First-principles data

At the PBEsol+SOC level, CuMoFe2Pt4 (P4/mmm) shows a net magnetization of 0.83 μB per atom.
At the OFR2 level, Sc4SiSe2S (Fmmm) shows an electronic DOS in a window of about ±0.4 eV centered on the Fermi energy of 0.397 states/eV per atom.
At the DFT (PBEsol) level, SrTe3 (P-42_1m) shows an E_f of -0.81 eV/atom.
According to DFT (PBEsol), Ti2Ga (Cmcm) (+4.5% shear, axes [001] and [100]) (remark: doubtful: the average over energy may be far from the value at the Fermi level itself, and can even change the other way) has an electronic DOS in a window of about ±0.2 eV centered on the Fermi energy of 1.002 states/eV per atom.